Calculated properties

Crystal & Case & Theory & Remark & ⁶⁹Ga isotropic hyperfine coupling [MHz] & ⁶⁹Ga anisotropic hyperfine parameter b (A∥ = a + 2b) [MHz] \\
\hline
alpha-gallium mononitride & P(N)-Fe(Ga) pair, charge -1, spin 2, about Cs symmetry, nucleus: Ga with 4 N at 1.95 Å, 4.74 Å from the atom with the most spin & HSE06 hybrid DFT & the isotropic part lacks core polarization & 11.0 & 0.81 \\